Computed values

low-cristobalite SiO2(101) (single-silanol coverage: 4.9 nm⁻²), band of the torsion of OH bonded to Si (one mode per cell) at the reacting site before the step O-Hf(C5H5)(NMe2)2* → O-HfH(C5H5)(NMe2)* + MeN=CH2 (earlier: HfCp(NMe2)3 binds at O-H and loses NMe2 as HNMe2), 1.6 nm² cell by r²SCAN+rVV10 => contribution of the assigned motion to the band 71 %